{"formula": "Si dangling bond (backed by two Si and one O) with P in place of the Si near the interface of HfO2 on Si(001)", "case": "depth 0.5 Å in the Si, upper (001) face against HfO2, interface 1", "xc": "HSE06", "remark": "one site in one model; not checked against measurements", "passivation reaction energy (negative if exothermic) exchanging atoms with black P and Si (Fermi level at mid-gap of Si) [eV]": -0.31}